Computed values

r2SCAN-D4/SMD//B3LYP-D4 run on F⁻-promoted Ge–Si bond hydrolysis of the SiGe cluster model GeH2(SiH3)-SiH3 in water, 3 additional explicit water molecules, 1 M etchant, direct pathway without adduct formation (remark: this method missed its lab check; the change with temperature is unreliable; rough, as its top isn't a saddle; ωB97M-V's barriers for Ge and SiGe are far above those from measured etch rates) finished: decadic logarithm of the Eyring–Polanyi rate per bond in s⁻¹ at 80 °C with etchant at 1 mol dm⁻³ = -14.6
DLPNO-CCSD(T)/CBS//B3LYP-D4 plus ωB97M-V/SMD solvation run on H3O⁺-assisted hydrolysis of Si(OH)3–OSi(OH)3 (a cluster mimicking SiO2) at the Si–O bond in water, microsolvated by 3 extra waters, 1 mol/L etchant, associative route (remark: this method missed its lab check; the change with temperature is unreliable; probably too high, as the hydronium must stay beside the bond) finished: decadic logarithm of the Eyring–Polanyi rate per bond in s⁻¹ at 80 °C with etchant at 1 mol dm⁻³ = -2.9, decadic logarithm of the Eyring–Polanyi rate per bond in s⁻¹ at 160 °C with etchant at 1 mol dm⁻³ = -1.9